Simulation summary

anhydrite (calcium sulfate), +1.6% axial strain along [100] at fixed cross-section by r²SCAN → energy relative to the unstrained structure 1.291 meV per atom, uniaxial stress (+ tensile, − compressive) 1.970 GPa
monoclinic Ba2Cu2Cd2S5 in No. 12, -1% strain applied along the [001] axis by r2SCAN+rVV10 → energy relative to the unstrained structure 0.524 meV per atom, uniaxial stress (+ tensile, − compressive) -0.752 GPa
tetragonal Al2Se2Te in No. 109, -1.5% strain applied along the [100] axis by GGA-PBEsol → energy relative to the unstrained structure 1.031 meV per atom, uniaxial stress (+ tensile, − compressive) -0.795 GPa
monoclinic YScAg4 in No. 12, under biaxial strain of +1% in the (010) plane by SevenNet-0 (machine-learned potential) → energy relative to the unstrained structure 0.874 meV per atom, average in-plane normal stress (+ tensile, − compressive) 0.666 GPa
Ag2HgSnS3Se in Cm, -1% uniaxial strain along [010] by BEEF-vdW → energy relative to the unstrained structure 0.326 meV per atom, uniaxial stress (+ tensile, − compressive) -0.371 GPa
monoclinic KBiO2 in No. 15, under biaxial strain of +1% in the (010) plane by GGA-PBEsol → energy relative to the unstrained structure 1.129 meV per atom, average in-plane normal stress (+ tensile, − compressive) 0.958 GPa
Ca4PbTe5 in I4/mmm, +5.4% shear strain between [100] and [001] by PET-OMAD-S (machine-learned potential) → energy relative to the unstrained structure 4.517 meV per atom, shearing stress (τ) 0.840 GPa
triclinic ordered Sr0.5Ca0.5Sb2 in No. 2, +1% biaxial strain in (001), no Poisson relaxation by PET-OMat-S (machine-learned potential) → energy relative to the unstrained structure 1.674 meV per atom, average in-plane normal stress (+ tensile, − compressive) 0.840 GPa
trigonal ordered Mg0.25Cd0.75S in No. 156, -1.5% strain applied along the [0001] axis by SCAN+rVV10 → energy relative to the unstrained structure 1.214 meV per atom, uniaxial stress (+ tensile, − compressive) -0.906 GPa
PbSnSSe in R3m, +1.6% uniaxial strain along [1-100] by r2SCAN+rVV10 → energy relative to the unstrained structure 0.228 meV per atom, uniaxial stress (+ tensile, − compressive) 0.387 GPa
monoclinic zirconium trisulfide in No. 11, under biaxial strain of -2.4% in the (001) plane by r2SCAN+D3(BJ) → energy relative to the unstrained structure 12.19 meV per atom, average in-plane normal stress (+ tensile, − compressive) -3.979 GPa
triclinic BaAg2GeSSe3 in No. 1, +2% axial strain along [100] at fixed cross-section by r²SCAN → energy relative to the unstrained structure 1.898 meV per atom, uniaxial stress (+ tensile, − compressive) 1.141 GPa
rhombohedral SnGeSTe in No. 160, +2.4% biaxial strain in (0001), no Poisson relaxation by GGA-PBEsol → energy relative to the unstrained structure 10.10 meV per atom, average in-plane normal stress (+ tensile, − compressive) 2.689 GPa
CuInGeS4 in I-4, +3% biaxial strain in the (100) plane, other dimensions held by GGA-PBEsol → energy relative to the unstrained structure 11.12 meV per atom, average in-plane normal stress (+ tensile, − compressive) 2.580 GPa
orthorhombic LaAuSe2 in No. 58, under biaxial strain of -1.5% in the (010) plane by r2SCAN+SOC → energy relative to the unstrained structure 1.308 meV per atom, average in-plane normal stress (+ tensile, − compressive) -0.490 GPa
NaMg2AlS4 in I-42m, +2.4% biaxial strain in the (100) plane by GGA-PBEsol → energy relative to the unstrained structure 4.642 meV per atom, average in-plane normal stress (+ tensile, − compressive) 1.345 GPa
lithium niobite (LiNbO2), under biaxial strain of +1% in the (10-10) plane by r²SCAN → energy relative to the unstrained structure 2.129 meV per atom, average in-plane normal stress (+ tensile, − compressive) 3.508 GPa
Na2PbHgCl6 in R3, +1.5% uniaxial strain along [1-100] by r²SCAN → energy relative to the unstrained structure 0.359 meV per atom, uniaxial stress (+ tensile, − compressive) 0.286 GPa
tetragonal Cs2LiAuF6 in No. 139, applied [110]–[001] shear of +6.75% by r²SCAN → energy relative to the unstrained structure 4.376 meV per atom, shearing stress (τ) 1.197 GPa
zinc-blende boron nitride, +2.4% biaxial strain in (110), no Poisson relaxation by GGA-PBEsol → energy relative to the unstrained structure 20.73 meV per atom, average in-plane normal stress (+ tensile, − compressive) 22.66 GPa
beta-NiMn, +1.5% strain applied along the [111] axis by MEAM (force field) → energy relative to the unstrained structure 1.809 meV per atom, uniaxial stress (+ tensile, − compressive) 3.267 GPa
triclinic CsRbHOCl in No. 1, under biaxial strain of +1.5% in the (001) plane by GAM → energy relative to the unstrained structure 0.855 meV per atom, average in-plane normal stress (+ tensile, − compressive) 0.512 GPa
In5AlAs6 in P3m1, -0.75% uniaxial strain along [1-100] by GGA-PBEsol → energy relative to the unstrained structure 0.280 meV per atom, uniaxial stress (+ tensile, − compressive) -0.491 GPa
tetragonal Fr2AsCl5 in No. 107, under biaxial strain of +1.5% in the (001) plane by PET-MAD-S 1.6 (machine-learned potential) → energy relative to the unstrained structure 2.470 meV per atom, average in-plane normal stress (+ tensile, − compressive) 0.432 GPa